Computed values

We ran PET-OMAD-S (machine-learned potential) on TiTaV2Ge2 (P4mm) and found that its C11 is 196.8 GPa, its C12 is 202.3 GPa, its C13 is 103.3 GPa, its C33 is 328.0 GPa and its C44 is 68.54 GPa.
When MgAgAl₄ (C2/m) (+2.4% (001) biaxial strain, out-of-plane dimension fixed) is calculated with mBEEF, the density of states N(E) averaged over approximately E_F ± 0.2 eV is 0.353 states/eV per atom, the strain-induced change in total energy is 10.15 meV atom⁻¹ and the average in-plane stress (tensile positive) is 3.682 GPa.
When WMoIrCo (Pmmm) (+2.4% equibiaxial strain in (001)) is calculated with PET-OMat-S (machine-learned potential), the volume is 14.5 Å³ per atom.
We ran HSE06+BSE on SrTeF₆ (Fm3̄m) (in the CaTeF₆ lattice) and found that its binding energy E_b of the lowest-energy direct exciton is 1.597 eV, its lowest optically allowed excitonic transition energy is 4.058 eV and its refractive index n at 589 nm with electron-hole interaction is 1.611.
When Rb₂Na₂MgZn₃As₄ (Fmm2) (P = 4.5 GPa) is calculated with DFT (PBEsol), the softest optical mode frequency at q = 0 (negative if unstable) is 75.87 cm-1.
When famatinite (Cu₃SbS₄) is calculated with DFT (r2SCAN), the density of states N(E) averaged over approximately E_F ± 0.2 eV is 0.145 states/eV per atom.
We ran r2SCAN+rVV10 on V₄C₃ (C2/m) (remark: doubtful: it includes the strain energy of another functional's geometry) and found that its total energy with respect to the Cmmm structure is 39.65 meV atom⁻¹.
When PdGe (P2₁3) (P = 10 GPa) is calculated with PET-OMAD-S (machine-learned potential), the softest optical mode frequency at q = 0 (negative if unstable) is 70.15 cm-1.
When 3R-Lu₂CCl₂ (P = 4.5 GPa) is calculated with optB88-vdW (remark: without LO-TO splitting), the ω_max(Γ) is 570 cm-1.
We ran DFT (r2SCAN) on Cs₂Hg₂Br₂ICl₃ (Pm) and found that its Γ-point frequency of the computational cell's topmost phonon branch is 244.6 cm-1.
When Hf₂PdPt₅ (I4/mmm) is calculated with DFT (PBEsol), the B_0 is 250 GPa.
When TmBi₂O₄Br (P4/mmm) is calculated with MACE-MPA-0 (machine-learned potential), the enthalpy of formation is -2.19 eV/atom.
We ran DFT (r2SCAN) on ScAl₂CNO (R3̄m) (-3% [112̄0] uniaxial strain) (remark: without LO-TO splitting) and found that its ω_max(Γ) is 744 cm-1.
When SnSi₉ (Imm2) is calculated with MS-B86bl (remark: doubtful: it includes the strain energy of another functional's geometry), the enthalpy of formation is 0.06 eV/atom.
We ran PET-OMAD-S (machine-learned potential) on Ag₂Ga₂SeTe₃ (C2) and found that its B_0 is 48 GPa.
When Mo2RuIr5Al4 (I4/mmm) (-1.6% uniaxial strain along [100]) is calculated with r2SCAN+SOC, the density of states N(E) averaged over approximately E_F ± 0.4 eV is 0.295 states/eV per atom.
We ran TPSS on TiRhPdAg (Pmmm) (in the ZrRhPdAg lattice) and found that its density of states N(E) averaged over approximately E_F ± 0.2 eV is 0.401 states/eV per atom and its average electron speed at the Fermi level is 2.629 10⁵ m/s.
We ran DFT (PBEsol) on YTi2Ge2 (I4/mmm) and found that its volume is 18.6 Å³ per atom.
We ran rVV10 on InSiTe₃ (P3̄1m) and found that its volume is 32.2 Å³ per atom.
We ran DFT (r2SCAN) on Sr₃PbO₄ (Amm2) (+3% equibiaxial strain in (100)) (remark: without LO-TO splitting) and found that its ω_max(Γ) is 308 cm-1.
When Rh2In3Sn (Fmm2) is calculated with DFT (PBEsol), the calculated band-gap energy is 0.00 eV.
When wurtzite-derived Mg₂SbN₃ (Cmc2₁) (-2.4% [001] uniaxial strain) is calculated with DFT (r2SCAN), the softest optical mode frequency at q = 0 (negative if unstable) is 143.9 cm-1, the mean κ_lat (T = 300 K) is 40.17 W m-1 K-1 and the isotropic average of the lattice thermal conductivity tensor at room temperature in the absence of isotopic disorder is 41.65 W m-1 K-1.
When FrMnCl₃ (P6₃/mmc) is calculated with MGGAC (remark: not the ground state), the effective mass of electrons is 1.80 m₀.
When TiTaNb₂ (F4̄3m) is calculated with DFT (r2SCAN), the density is 9.698 g/cm³, the avg. NN distance r_NN is 2.846 Å, the unit-cell edge length a is 6.573 Å and the average distance from the Nb site to its 8 nearest neighbors is 2.846 Å.
We ran DFT (PBEsol) on MgLa2SnO6 (R-3) (+2.4% uniaxial strain along [0001], other dimensions held) and found that its softest optical mode frequency at q = 0 (negative if unstable) is -61.45 cm-1, its mean high-frequency relative permittivity is 4.665, its polarization-averaged long-wavelength refractive index is 2.160 and its linear birefringence (e-ray index minus o-ray index) is -0.075.
We ran DFT-LDA on Sc2AlGaN4 (C2/m) (remark: doubtful: it includes the strain energy of another functional's geometry) and found that its enthalpy of formation is -1.59 eV/atom.
When Mg2SnSiO6 (C2/m) is calculated with hybrid DFT (HSE06) (remark: doubtful: it includes the strain energy of another functional's geometry), the enthalpy of mixing ΔH_mix from the Cmcm end members MgSiO₃ and MgSnO₃ is 49.14 meV atom⁻¹.
When ZrSHBr (Cm) is calculated with DFT-LDA, the volume is 16.8 Å³ per atom.
We ran hybrid DFT (HSE06) on VSi₂ (Fddd) and found that its density of states N(E) averaged over approximately E_F ± 0.2 eV is 0.270 states/eV per atom.
When MoFe₅ (C2/m) is calculated with DFT-LDA, the density of states N(E) averaged over approximately E_F ± 0.2 eV is 0.938 states/eV per atom, the spin polarisation in the vicinity of the Fermi level is 7.64 % and the highest spin moment of any atom is 2.123 μB.
We ran SG4 on Sc₂GeSi₂ (P4/mbm) and found that its enthalpy of formation is -0.72 eV/atom.
When Hf2GeN (P63/mmc) is calculated with PET-OMat-S (machine-learned potential), the enthalpy of formation is -1.15 eV/atom.